First-principles data

Formula	Space group	Functional	Remark	Mixing energy relative to Ga2BP3 and Al2BP3 in the Pm structure [meV per atom]
monoclinic ordered Al1.5Ga0.5BP3	Pm, no. 6	RPBE	doubtful: it includes the strain energy of another functional's geometry	3.555